| crystal | symmetry | theory | ΔEf [eV/atom] |
|---|---|---|---|
| Fe8P | P63/mmc | r2SCAN | -0.07 |